Computed values

compound & case & method & remark & energy of the transition state relative to the neutral passivated site alone and a hole at the valence edge of Si [eV] & energy of the final state relative to the neutral passivated site alone and a hole at the valence edge of Si [eV] \\
\hline
a Si dangling bond (backed by two Si and one O) near the interface of Al2O3 on Si(001) & 0.6 Å into the Si from interface 2, the lower (001) face of Si against Al2O3, total charge +1, reaction: Si-H → bare Si + H in a nearby bond & r2SCAN & one path at one site in one model; the same calculation in HSE06 missed its lab check & 2.43 & 1.87 \\